Relaxed structures from a DFT study of these cases:
- an S vacancy with added 2 F near the interface of amorphous Al2O3 on monolayer MoS2
- an S vacancy near the interface of amorphous Al2O3 on monolayer MoS2

They can include metastable forms and reference structures, such as a clean host or a free molecule. Learned potentials proposed many of the starting structures, and made any amorphous part.

A periodic cell (Al60F2H8Mo16O94S31), relaxed in HSE06+D3(BJ):
211
Lattice="12.6898 0 0 0 10.9897 0 0 0 19.6064" pbc="T T T"
S 3.756 1.546 1.64
S 10.082 1.526 1.648
S 2.144 4.292 1.642
S 5.358 4.284 1.634
S 11.677 4.267 1.641
S 0.582 6.994 1.6
S 3.759 7.014 1.598
S 6.915 6.99 1.63
S 10.073 7.016 1.635
S 2.197 9.783 1.612
S 5.318 9.784 1.621
S 8.491 9.765 1.641
S 11.657 9.763 1.632
S 6.916 1.532 1.656
S 0.563 1.552 1.686
S 8.502 4.265 1.657
Mo 2.17 6.117 3.137
Mo 0.587 8.838 3.132
Mo 3.762 8.841 3.13
Mo 2.17 0.62 3.17
Mo 5.329 0.61 3.189
Mo 8.495 0.604 3.188
Mo 11.675 0.603 3.176
Mo 0.577 3.384 3.207
Mo 3.749 3.389 3.175
Mo 6.916 3.359 3.203
Mo 10.095 3.361 3.192
Mo 5.328 6.104 3.151
Mo 8.498 6.098 3.191
Mo 11.68 6.112 3.158
Mo 6.892 8.838 3.167
Mo 10.083 8.845 3.177
F 3.746 7.026 4.368
S 0.574 1.527 4.718
S 3.744 1.544 4.71
S 6.913 1.518 4.737
S 10.098 1.518 4.713
S 2.178 4.33 4.715
S 5.32 4.306 4.718
S 8.511 4.271 4.744
S 11.675 4.311 4.708
S 0.6 7.024 4.681
S 6.88 7.012 4.708
S 10.095 7.021 4.71
S 2.179 9.726 4.651
S 5.304 9.739 4.708
S 8.486 9.75 4.718
S 11.695 9.748 4.695
H 1.826 10.788 6.592
O 11.275 3.357 7.285
H 3.264 2.231 7.41
H 8.01 8.062 7.368
H 9.068 0.466 7.459
O 2.303 2.49 7.496
O 2.053 10.798 7.523
O 4.963 2.167 7.665
O 11.468 6.397 7.671
O 8.331 7.226 7.734
O 0.462 8.702 7.703
O 10.408 9.121 7.69
O 6.258 10.197 7.703
O 9.336 1.335 7.778
O 12.271 0.569 7.852
O 6.601 4.804 7.876
Al 11.065 1.852 8.022
O 3.787 4.844 8.047
O 0.904 5.131 8.018
F 3.903 9.222 8.03
O 2.394 7.288 8.133
Al 11.861 4.701 8.152
Al 0.566 6.93 8.227
Al 10.126 7.495 8.174
Al 2.153 9.077 8.216
Al 11.876 9.818 8.231
Al 5.272 3.782 8.287
Al 5.721 0.727 8.36
Al 1.289 1.226 8.409
Al 2.184 4.01 8.481
O 5.494 7.318 8.534
Al 6.978 6.304 8.591
Al 3.879 6.516 8.683
Al 5.549 9.167 8.992
O 6.981 1.474 9.338
O 0.575 2.676 9.316
Al 8.774 1.599 9.539
O 4.86 10.923 9.739
O 10.684 1.962 9.772
O 2.275 0.916 9.883
O 11.519 4.641 9.886
O 10.047 7.118 9.861
O 0.076 7.202 9.939
O 1.952 9.39 9.966
O 11.964 9.923 10.02
O 2.756 3.719 10.137
O 5.354 3.693 10.106
O 9.311 0.062 10.232
O 7.507 6.267 10.293
O 6.837 9.233 10.301
O 3.638 6.235 10.45
Al 3.285 10.539 10.46
Al 1.799 2.391 10.744
Al 6.492 2.484 10.749
O 8.265 2.914 10.661
Al 11.861 3.029 10.712
Al 11.426 6.235 10.702
O 4.387 8.758 10.709
Al 11.064 0.255 10.829
Al 0.443 8.725 10.83
Al 3.994 4.585 11.087
Al 8.157 10.082 11.074
Al 8.887 7.153 11.27
O 12.436 1.246 11.424
Al 3.332 7.62 11.531
Al 5.637 9.936 11.582
O 0.596 3.345 11.841
Al 6.776 5.746 11.78
O 9.176 8.833 11.778
O 7.03 0.171 11.969
O 10.132 6.124 12.039
O 10.665 3.46 12.13
O 1.663 7.949 12.053
Al 8.921 3.31 12.209
O 3.951 10.62 12.154
O 2.531 1.824 12.337
O 5.268 5.087 12.289
O 12.49 5.748 12.254
O 11.98 8.45 12.301
O 5.961 2.424 12.452
O 10.558 10.85 12.536
O 2.822 4.543 12.628
O 7.653 4.439 12.678
O 7.714 6.893 12.733
Al 0.65 1.717 12.914
Al 10.487 9.143 13.001
Al 0.964 4.549 13.106
Al 10.944 4.955 13.091
Al 0.381 7.23 13.113
O 6.13 9.069 13.084
O 8.779 1.881 13.188
O 3.926 7.266 13.231
Al 3.068 0.166 13.534
Al 7.039 1.299 13.492
Al 6.047 3.908 13.647
O 1.299 0.157 13.695
Al 10.282 1.133 13.684
Al 3.09 2.895 13.68
Al 3.329 5.748 13.962
O 11.942 1.656 14.122
Al 8.076 5.789 14.065
O 1.492 6.022 14.124
Al 4.796 8.572 14.054
O 1.392 3.038 14.227
O 9.579 4.789 14.261
O 4.306 4.009 14.442
O 12.134 4.466 14.352
O 9.419 8.709 14.434
O 3.696 1.448 14.596
O 6.782 2.668 14.742
O 11.996 7.242 14.65
Al 7.391 9.229 14.66
O 3.553 9.731 14.672
O 6.884 10.985 14.716
O 6.517 5.331 14.778
O 11.656 9.857 14.906
Al 0.2 0.085 15.048
O 9.732 0.528 15.197
Al 12.539 2.945 15.421
O 5.913 8.367 15.39
Al 12.661 5.748 15.678
O 8.445 6.618 15.666
Al 10.087 7.234 15.712
O 3.582 5.975 15.758
Al 12.471 8.498 15.941
Al 9.849 4.435 16.008
Al 9.965 9.887 15.968
Al 4.388 4.456 16.192
O 1.092 9.746 16.151
O 0.458 1.387 16.258
Al 4.04 1.557 16.322
O 10.749 2.918 16.251
Al 2.842 9.687 16.279
O 8.171 9.701 16.343
O 10.928 5.77 16.384
Al 7.013 0.112 16.549
Al 6.959 2.835 16.507
O 0.596 4.237 16.532
Al 7.048 5.596 16.539
O 0.888 7.122 16.589
Al 9.791 1.491 16.652
O 8.274 4.205 16.738
O 10.833 8.453 16.744
O 5.682 1.406 16.822
O 3.317 3.139 16.767
O 5.86 4.179 17.009
Al 2.574 6.747 17.032
O 2.994 0.303 17.102
O 8.095 1.526 17.078
Al 5.5 8.191 17.074
O 3.574 8.293 17.137
O 10.487 0.095 17.482
Al 1.36 0.86 17.641
Al 1.946 3.94 17.592
O 6.257 6.77 17.578
O 5.898 9.886 17.619
H 5.269 10.379 18.147
H 11.249 10.972 18.06
O 2.577 5.433 18.158
O 1.546 2.444 18.541
H 0.525 9.945 18.742
O 0.466 10.897 18.771
H 1.06 2.438 19.374

A periodic cell (Al60F2H8Mo16O94S31), relaxed in HSE06+D3(BJ):
211
Lattice="12.6898 0 0 0 10.9897 0 0 0 19.6064" pbc="T T T"
S 3.519 7.335 1.547
S 6.684 1.846 1.578
S 9.858 1.836 1.587
S 0.321 1.859 1.634
S 3.524 1.858 1.577
S 1.9 4.599 1.587
S 5.119 4.604 1.564
S 8.273 4.582 1.585
S 11.45 4.581 1.588
S 0.352 7.309 1.555
S 6.681 7.308 1.569
S 9.852 7.33 1.581
S 1.973 10.087 1.573
S 5.075 10.088 1.568
S 8.264 10.071 1.578
S 11.431 10.074 1.588
Mo 1.936 0.931 3.111
Mo 5.101 0.926 3.115
Mo 8.262 0.917 3.113
Mo 11.442 0.912 3.13
Mo 3.517 3.703 3.109
Mo 6.682 3.676 3.126
Mo 9.86 3.675 3.126
Mo 1.938 6.424 3.084
Mo 5.093 6.417 3.089
Mo 8.267 6.412 3.123
Mo 11.452 6.419 3.111
Mo 0.362 9.155 3.091
Mo 3.519 9.158 3.098
Mo 6.662 9.155 3.107
Mo 9.854 9.158 3.125
Mo 0.34 3.688 3.158
F 3.516 7.317 4.294
S 9.85 1.835 4.646
S 3.521 1.856 4.64
S 0.376 7.332 4.633
S 6.651 7.33 4.647
S 1.937 10.07 4.614
S 5.077 10.069 4.644
S 0.349 1.832 4.671
S 6.681 1.836 4.66
S 1.948 4.632 4.661
S 5.09 4.617 4.652
S 8.272 4.582 4.669
S 11.435 4.612 4.665
S 9.865 7.33 4.653
S 8.252 10.07 4.655
S 11.463 10.059 4.653
F 3.316 8.732 6.637
H 8.252 7.042 6.811
H 8.97 1.569 7.008
H 2.981 10.927 6.975
O 11.46 3.28 7.249
H 3.327 2.161 7.458
O 2.348 2.408 7.506
O 2.294 10.744 7.614
O 11.572 6.308 7.695
O 8.487 6.824 7.717
O 0.569 8.595 7.695
O 10.518 8.982 7.697
O 9.479 1.394 7.796
O 4.878 1.962 7.775
O 12.397 0.474 7.865
O 6.669 4.501 7.951
Al 2.295 8.947 8.018
O 5.435 9.948 8.029
Al 11.23 1.81 8.059
O 3.869 4.661 8.116
O 1.007 5.065 8.057
Al 11.968 4.626 8.159
Al 10.221 7.373 8.193
Al 11.976 9.711 8.222
Al 0.675 6.852 8.293
Al 1.384 1.128 8.415
Al 5.307 3.545 8.416
O 2.51 7.171 8.369
Al 2.22 3.888 8.534
O 5.617 7.052 8.549
Al 5.561 0.573 8.603
Al 7.11 5.994 8.617
Al 3.96 6.306 8.746
O 7.064 1.214 9.217
Al 5.728 8.722 9.186
O 0.642 2.606 9.329
Al 8.818 1.451 9.498
O 10.787 1.849 9.798
O 2.316 0.854 9.928
O 11.582 4.559 9.893
O 10.088 7.039 9.886
O 2.107 9.305 9.883
O 0.119 7.133 9.967
O 12.084 9.852 10.015
O 5.395 3.393 10.215
O 2.793 3.652 10.196
O 9.426 10.927 10.2
O 4.974 0.328 10.325
O 7.585 6.134 10.316
O 6.969 9.194 10.331
O 3.842 6.125 10.528
O 4.519 8.728 10.55
Al 3.317 10.513 10.523
O 8.221 2.64 10.692
Al 11.925 2.953 10.738
Al 11.485 6.156 10.72
Al 11.169 0.176 10.826
Al 6.433 1.98 10.847
Al 1.845 2.311 10.792
Al 0.572 8.661 10.799
Al 4.1 4.427 11.143
Al 8.294 10.02 11.125
Al 8.958 7.077 11.316
O 12.54 1.161 11.452
Al 3.447 7.589 11.489
Al 5.699 10.009 11.582
Al 6.868 5.589 11.806
O 9.263 8.752 11.844
O 7.143 0.206 11.923
O 0.658 3.265 11.882
O 1.768 7.862 12.004
O 10.697 3.382 12.123
O 10.208 6.057 12.069
Al 8.952 3.157 12.158
O 5.361 4.954 12.345
O 12.561 5.665 12.263
O 12.098 8.408 12.319
O 3.847 10.253 12.254
O 2.618 1.709 12.375
O 10.621 10.79 12.539
O 5.985 2.283 12.588
O 7.758 4.322 12.709
O 2.918 4.432 12.668
O 7.762 6.792 12.742
Al 0.723 1.636 12.956
O 6.201 9.098 13.047
Al 1.051 4.478 13.129
Al 11.002 4.866 13.108
Al 0.476 7.157 13.093
Al 10.611 9.086 13.056
O 8.858 1.806 13.245
O 4.041 7.226 13.192
Al 3.094 0.051 13.597
Al 7.137 1.257 13.593
O 1.339 0.076 13.744
Al 10.356 1.054 13.712
Al 3.178 2.797 13.719
Al 6.124 3.801 13.7
Al 3.442 5.696 13.938
Al 4.866 8.571 14.015
O 12.003 1.591 14.149
Al 8.154 5.703 14.088
O 1.595 5.973 14.096
O 1.47 2.953 14.253
O 9.673 4.752 14.316
O 12.216 4.395 14.365
O 4.397 3.897 14.49
O 9.479 8.653 14.467
O 3.756 1.337 14.638
O 12.07 7.162 14.654
Al 7.502 9.154 14.706
O 6.903 2.607 14.824
O 6.603 5.242 14.804
O 3.616 9.655 14.754
O 6.983 10.908 14.753
O 11.718 9.77 14.89
Al 0.245 0.011 15.091
O 9.81 0.45 15.23
Al 12.609 2.878 15.44
O 5.99 8.308 15.355
Al 0.03 5.677 15.694
O 3.677 5.914 15.738
O 8.508 6.561 15.688
Al 10.157 7.155 15.731
Al 12.545 8.413 15.944
Al 10.033 9.813 16.012
Al 9.921 4.37 16.054
Al 4.456 4.386 16.222
O 1.136 9.68 16.194
O 0.514 1.323 16.282
O 10.818 2.85 16.283
Al 2.89 9.616 16.34
Al 4.109 1.473 16.362
O 11.005 5.704 16.424
O 8.246 9.629 16.397
O 0.667 4.173 16.545
Al 7.085 0.042 16.593
Al 7.038 2.774 16.581
Al 7.119 5.528 16.561
O 0.971 7.044 16.585
Al 9.865 1.42 16.685
O 3.387 3.056 16.794
O 8.351 4.15 16.8
O 10.914 8.378 16.756
O 5.754 1.333 16.863
Al 2.662 6.673 17.014
Al 5.561 8.123 17.044
O 8.172 1.452 17.132
O 5.928 4.116 17.05
O 3.044 0.235 17.162
O 3.642 8.217 17.162
O 10.569 0.021 17.507
Al 2.02 3.872 17.598
O 6.317 6.713 17.572
O 5.955 9.808 17.616
Al 1.411 0.815 17.672
O 2.69 5.357 18.134
H 11.348 10.917 18.071
H 5.33 10.285 18.166
O 1.595 2.4 18.563
H 0.527 9.934 18.797
O 0.443 10.885 18.77
H 1.012 2.425 19.335

A periodic cell (Al60F2H8Mo16O94S31, charge -1, net moment 1 μB), relaxed in HSE06+D3(BJ):
211
Lattice="12.6898 0 0 0 10.9897 0 0 0 19.6064" pbc="T T T"
S 5.359 9.884 1.543
S 3.718 1.62 1.601
S 6.905 1.621 1.622
S 10.05 1.606 1.639
S 2.104 4.368 1.636
S 5.319 4.364 1.627
S 11.636 4.353 1.639
S 0.553 7.061 1.623
S 3.721 7.094 1.617
S 6.869 7.056 1.645
S 10.037 7.09 1.647
S 8.471 9.833 1.636
S 11.611 9.829 1.64
S 2.082 9.876 1.552
S 0.503 1.634 1.664
S 8.471 4.351 1.651
Mo 3.731 9.008 2.996
Mo 2.12 0.698 3.127
Mo 5.31 0.691 3.132
Mo 0.538 8.908 3.142
Mo 8.465 0.681 3.171
Mo 11.634 0.678 3.17
Mo 3.712 3.444 3.151
Mo 6.886 3.43 3.185
Mo 10.057 3.438 3.186
Mo 0.533 3.45 3.193
Mo 2.146 6.169 3.162
Mo 5.275 6.16 3.173
Mo 8.458 6.171 3.196
Mo 11.646 6.184 3.168
Mo 6.871 8.914 3.157
Mo 10.046 8.921 3.183
F 3.705 6.8 4.469
S 2.171 9.798 4.608
S 5.252 9.816 4.648
S 0.544 1.592 4.7
S 3.714 1.593 4.663
S 6.872 1.584 4.708
S 10.058 1.593 4.704
S 5.286 4.341 4.708
S 8.47 4.339 4.737
S 2.138 4.359 4.707
S 11.64 4.378 4.706
S 0.571 7.096 4.692
S 6.836 7.097 4.709
S 10.057 7.093 4.717
S 8.449 9.833 4.712
S 11.656 9.829 4.7
H 1.987 10.775 6.578
O 11.294 3.337 7.292
H 8.024 7.971 7.288
H 9.037 0.495 7.407
H 3.277 2.208 7.411
O 2.315 2.468 7.503
O 2.076 10.772 7.535
O 4.959 2.135 7.694
O 11.483 6.378 7.684
O 8.35 7.18 7.739
O 0.473 8.681 7.721
O 10.418 9.1 7.707
O 6.268 10.172 7.734
O 9.343 1.325 7.785
O 12.282 0.549 7.863
O 6.617 4.765 7.898
Al 11.073 1.83 8.014
O 0.918 5.113 8.032
O 3.8 4.82 8.056
O 2.406 7.269 8.142
F 3.919 9.202 8.068
Al 11.875 4.682 8.151
Al 0.577 6.911 8.23
Al 10.137 7.473 8.175
Al 2.165 9.056 8.22
Al 11.887 9.798 8.232
Al 5.28 3.753 8.293
Al 5.729 0.699 8.378
Al 1.301 1.203 8.401
Al 2.198 3.988 8.48
O 5.511 7.287 8.542
Al 6.994 6.271 8.594
Al 3.891 6.493 8.681
Al 5.571 9.13 9.005
O 6.995 1.456 9.342
O 0.588 2.654 9.32
Al 8.786 1.578 9.539
O 10.694 1.94 9.77
O 4.886 10.915 9.786
O 2.284 0.892 9.885
O 11.529 4.62 9.887
O 10.056 7.098 9.865
O 0.088 7.179 9.948
O 1.965 9.366 9.976
O 11.975 9.902 10.025
O 2.766 3.7 10.139
O 5.364 3.673 10.117
O 9.322 0.044 10.239
O 7.521 6.246 10.298
O 6.857 9.205 10.315
O 3.649 6.215 10.452
Al 3.294 10.52 10.463
Al 1.81 2.37 10.742
O 8.277 2.894 10.663
Al 11.874 3.007 10.706
Al 11.435 6.213 10.701
O 4.406 8.734 10.708
Al 11.074 0.236 10.828
Al 6.504 2.462 10.753
Al 0.452 8.704 10.834
Al 4.004 4.566 11.088
Al 8.173 10.06 11.083
Al 8.899 7.138 11.274
O 12.446 1.228 11.422
Al 3.342 7.604 11.528
Al 5.647 9.93 11.574
O 0.607 3.327 11.841
Al 6.785 5.728 11.782
O 9.195 8.815 11.788
O 7.046 0.158 11.971
O 10.141 6.102 12.042
O 10.676 3.44 12.128
O 1.674 7.926 12.056
Al 8.933 3.294 12.209
O 3.95 10.586 12.161
O 2.547 1.809 12.336
O 5.276 5.071 12.295
O 12.499 5.728 12.257
O 11.994 8.435 12.31
O 5.97 2.405 12.456
O 10.569 10.836 12.537
O 2.833 4.526 12.629
O 7.661 4.42 12.677
O 7.723 6.875 12.735
Al 0.658 1.702 12.911
Al 10.506 9.132 13.019
Al 0.975 4.53 13.106
Al 10.955 4.934 13.091
Al 0.391 7.21 13.118
O 6.143 9.059 13.079
O 8.788 1.867 13.189
O 3.938 7.254 13.228
Al 3.074 0.148 13.536
Al 7.05 1.283 13.495
O 1.304 0.141 13.679
Al 10.29 1.117 13.685
Al 3.1 2.877 13.683
Al 6.054 3.89 13.651
Al 3.344 5.733 13.957
Al 4.807 8.564 14.048
O 11.948 1.641 14.116
Al 8.087 5.767 14.064
O 1.503 6.004 14.122
O 1.401 3.019 14.226
O 9.588 4.762 14.26
O 4.314 3.99 14.447
O 12.143 4.445 14.353
O 9.418 8.688 14.435
O 3.7 1.429 14.6
O 6.793 2.65 14.743
O 12 7.216 14.653
Al 7.402 9.212 14.658
O 3.574 9.723 14.676
O 6.889 10.969 14.717
O 6.529 5.312 14.774
O 11.65 9.833 14.894
Al 0.213 0.046 15.038
O 9.732 0.508 15.192
Al 12.545 2.919 15.419
O 5.922 8.351 15.385
Al 12.664 5.722 15.684
O 3.595 5.965 15.747
O 8.457 6.591 15.665
Al 10.096 7.21 15.71
Al 9.853 4.408 16.009
Al 12.479 8.473 15.951
Al 9.968 9.867 15.974
O 1.112 9.7 16.073
O 0.464 1.358 16.244
Al 4.382 4.441 16.203
Al 4.041 1.532 16.329
O 10.753 2.891 16.251
Al 2.849 9.669 16.277
O 8.174 9.681 16.341
O 10.932 5.742 16.384
Al 6.962 2.812 16.509
O 0.6 4.21 16.534
Al 7.052 5.571 16.535
Al 7.014 0.09 16.55
O 0.891 7.09 16.592
Al 9.799 1.46 16.657
O 8.277 4.181 16.736
O 10.837 8.428 16.739
O 5.686 1.386 16.82
O 3.317 3.113 16.763
O 5.862 4.156 17.001
Al 2.583 6.732 17.024
O 2.98 0.284 17.105
O 8.1 1.502 17.077
Al 5.503 8.168 17.069
O 3.58 8.273 17.129
O 10.491 0.057 17.471
Al 1.354 0.861 17.643
Al 1.952 3.92 17.596
O 6.257 6.745 17.563
O 5.902 9.86 17.608
H 11.273 10.903 18.025
O 2.613 5.407 18.131
H 5.35 10.315 18.247
O 1.554 2.434 18.543
O 0.344 10.874 18.627
H 0.655 10.213 19.241
H 1.059 2.422 19.375

A periodic cell (Al60F2H8Mo16O94S31, charge -1, net moment 1 μB), relaxed in HSE06+D3(BJ):
211
Lattice="12.6898 0 0 0 10.9897 0 0 0 19.6064" pbc="T T T"
S 1.924 4.532 1.505
S 11.453 4.585 1.55
S 0.298 7.371 1.475
S 9.845 7.355 1.548
S 0.333 1.837 1.615
S 9.87 1.846 1.57
S 3.547 1.853 1.567
S 6.699 1.862 1.568
S 5.134 4.625 1.564
S 8.281 4.595 1.565
S 3.522 7.334 1.551
S 6.691 7.327 1.557
S 1.998 10.086 1.579
S 5.099 10.095 1.558
S 8.281 10.093 1.56
S 11.437 10.092 1.577
Mo 1.864 6.389 2.945
Mo 1.955 0.933 3.102
Mo 5.122 0.934 3.104
Mo 8.279 0.934 3.1
Mo 11.449 0.922 3.119
Mo 0.353 3.68 3.104
Mo 3.539 3.699 3.092
Mo 6.697 3.694 3.114
Mo 9.873 3.687 3.1
Mo 5.119 6.448 3.096
Mo 8.284 6.428 3.099
Mo 11.448 6.439 3.059
Mo 0.364 9.174 3.08
Mo 3.562 9.159 3.103
Mo 6.692 9.175 3.094
Mo 9.863 9.173 3.107
F 3.788 7.472 4.371
S 0.364 1.848 4.649
S 3.539 1.861 4.628
S 6.699 1.854 4.647
S 9.864 1.856 4.633
S 5.096 4.629 4.64
S 8.292 4.6 4.647
S 11.462 4.628 4.614
S 1.954 4.659 4.599
S 0.397 7.324 4.577
S 6.697 7.349 4.637
S 9.885 7.338 4.628
S 1.954 10.065 4.603
S 5.115 10.09 4.64
S 8.275 10.089 4.643
S 11.47 10.071 4.641
F 3.359 8.764 6.737
H 8.25 7.031 6.823
H 2.755 10.874 6.848
H 8.951 1.523 7.011
O 11.441 3.287 7.271
H 3.309 2.153 7.47
O 2.333 2.409 7.527
O 11.56 6.312 7.726
O 8.48 6.83 7.736
O 0.555 8.597 7.721
O 10.502 8.99 7.739
O 2.287 10.752 7.674
O 9.458 1.39 7.809
O 4.872 1.983 7.797
O 12.376 0.481 7.886
O 6.676 4.507 7.981
O 5.538 9.97 8.009
Al 11.204 1.812 8.063
O 3.87 4.676 8.119
O 0.993 5.066 8.079
Al 2.277 8.949 8.058
Al 11.955 4.628 8.177
Al 10.209 7.377 8.215
Al 11.965 9.717 8.241
Al 0.656 6.853 8.309
Al 1.361 1.139 8.438
Al 5.306 3.56 8.428
O 2.488 7.169 8.402
Al 2.226 3.903 8.526
Al 5.569 0.588 8.596
Al 7.106 6.004 8.637
O 5.618 7.062 8.553
Al 3.958 6.323 8.745
O 7.055 1.247 9.24
Al 5.745 8.74 9.17
O 0.622 2.606 9.357
Al 8.811 1.465 9.515
O 10.766 1.856 9.807
O 11.57 4.562 9.914
O 10.069 7.035 9.91
O 2.089 9.308 9.91
O 2.289 0.857 9.954
O 0.102 7.137 9.988
O 12.071 9.857 10.04
O 5.398 3.425 10.237
O 2.792 3.656 10.189
O 9.409 10.938 10.224
O 4.96 0.33 10.31
O 7.561 6.143 10.345
O 6.964 9.197 10.351
O 3.847 6.131 10.529
O 4.506 8.746 10.511
Al 3.309 10.52 10.514
O 8.221 2.655 10.715
Al 11.917 2.951 10.749
Al 11.473 6.157 10.742
Al 11.149 0.18 10.843
Al 1.843 2.328 10.804
Al 0.554 8.663 10.821
Al 6.434 2.007 10.863
Al 4.091 4.431 11.147
Al 8.281 10.027 11.148
Al 8.943 7.077 11.34
O 12.504 1.172 11.477
Al 3.437 7.612 11.463
Al 5.687 10.02 11.574
Al 6.84 5.599 11.837
O 7.125 0.226 11.93
O 0.653 3.268 11.898
O 9.252 8.755 11.866
O 1.762 7.866 12.008
O 10.691 3.387 12.144
O 10.2 6.063 12.099
Al 8.945 3.173 12.183
O 3.841 10.252 12.239
O 12.556 5.663 12.287
O 12.096 8.403 12.349
O 2.606 1.709 12.389
O 5.326 4.976 12.395
O 5.963 2.3 12.605
O 10.605 10.785 12.56
O 7.738 4.328 12.721
O 2.925 4.402 12.654
O 7.75 6.799 12.766
Al 0.713 1.642 12.967
O 6.2 9.115 13.043
Al 1.064 4.48 13.146
Al 11.004 4.868 13.129
Al 0.499 7.148 13.113
O 4.058 7.245 13.138
Al 10.607 9.081 13.076
O 8.845 1.814 13.262
Al 3.086 0.051 13.579
Al 7.119 1.266 13.603
O 1.329 0.074 13.741
Al 10.344 1.058 13.726
Al 3.178 2.799 13.744
Al 6.085 3.808 13.754
Al 3.529 5.677 13.886
Al 4.869 8.563 14.004
Al 8.15 5.696 14.1
O 1.643 5.963 14.083
O 11.992 1.593 14.162
O 1.462 2.949 14.272
O 9.664 4.736 14.329
O 12.217 4.398 14.392
O 9.48 8.629 14.486
O 3.775 1.319 14.617
O 4.35 3.923 14.554
O 12.112 7.152 14.679
Al 7.499 9.158 14.708
O 3.619 9.649 14.735
O 6.878 2.601 14.842
O 6.603 5.242 14.805
O 6.985 10.911 14.761
O 11.7 9.766 14.91
Al 0.244 10.983 15.094
O 9.799 0.451 15.242
O 5.994 8.313 15.35
Al 12.59 2.866 15.454
O 3.785 6.043 15.634
Al 0.006 5.664 15.729
O 8.492 6.541 15.712
Al 10.121 7.16 15.77
Al 12.545 8.398 15.965
Al 10.039 9.817 16.027
Al 9.885 4.367 16.074
O 1.148 9.643 16.144
O 0.507 1.305 16.29
Al 4.115 1.44 16.342
O 10.797 2.85 16.299
Al 2.895 9.611 16.321
Al 4.311 4.46 16.372
O 10.98 5.703 16.437
O 8.249 9.624 16.399
Al 7.086 0.035 16.604
Al 6.992 2.768 16.6
O 0.634 4.158 16.589
Al 7.069 5.507 16.563
O 0.983 7.002 16.626
Al 9.851 1.414 16.703
O 3.339 2.963 16.761
O 8.311 4.139 16.815
O 10.914 8.37 16.774
O 5.748 1.313 16.875
Al 2.71 6.689 16.895
O 5.866 4.112 17.04
Al 5.557 8.118 17.037
O 3.039 0.21 17.148
O 8.158 1.451 17.143
O 3.643 8.228 17.158
O 10.562 0.009 17.511
Al 2.01 3.787 17.573
O 6.29 6.703 17.572
O 5.961 9.795 17.617
Al 1.415 0.79 17.675
O 2.961 5.22 17.826
H 11.349 10.875 18.065
H 5.373 10.249 18.224
O 1.592 2.365 18.577
O 0.39 10.842 18.689
H 0.632 10.005 19.076
H 1.026 2.376 19.366
